DFT results

Task: estimate the PBEsol result for Si: silicon with 3 B, 1 N and 1 H added, and 3 Si removed, in charge state −2, structure 17067d.
Answer: energy from the start -0.80 eV